Formula, System, Theory, net spin magnetization summed over all Ge sites [electrons], net spin magnetization summed over all O sites [electrons], net spin magnetization summed over all Sb sites [electrons]
rutile GeO2, "vacancy–Sb defect pair (V(Ge)–Sb(Ge)), charge state -2, total spin 1/2, approximate point group C1", HSE06, -0.02, 1.02, 0.00